Calculated properties

Task: estimate the HSE06 on r2SCAN geometries result for substitutional O on the Si site at the interstitial-type Frank partial dislocation in elemental silicon (Fd-3m) (Burgers vector 1/3⟨111⟩, line along ⟨110⟩, fault plane (111), core structure: 5/7 ring, with every atom fourfold, one defect per 15.4 Å of line) (remark: the same calculation in r2SCAN missed its lab check).
Answer: binding energy to the dislocation (positive if they attract, charge 0) 2.27 eV